| compound | space group | theory | result |
|---|---|---|---|
| triclinic C<sub>28</sub>H<sub>26</sub>N<sub>4</sub>NiS<sub>4</sub> | P-1 | r2SCAN+rVV10 | mean Bader charge (N) -1.28 e; mean Bader charge (H) 0.06 e; mean Bader charge (Ni) 0.55 e; mean Bader charge (C) 0.12 e; mean Bader charge (S) -0.08 e |
| orthorhombic BaTiTe<sub>3</sub> | C222<sub>1</sub> | r2SCAN+rVV10 | mean Bader charge (Ba) 1.48 e; mean Bader charge (Ti) 1.47 e; mean Bader charge (Te) -0.98 e |
| orthorhombic Y<sub>2</sub>Zn<sub>3</sub>Sn<sub>3</sub> | Pmmm | r²SCAN | mean Bader charge (Y) 1.50 e; mean Bader charge (Zn) -0.33 e; mean Bader charge (Sn) -0.67 e |
| CsKSnF4 | I4mm | r2SCAN+rVV10 | mean Bader charge (Cs) 0.89 e; mean Bader charge (K) 0.89 e; mean Bader charge (Sn) 1.57 e; mean Bader charge (F) -0.84 e |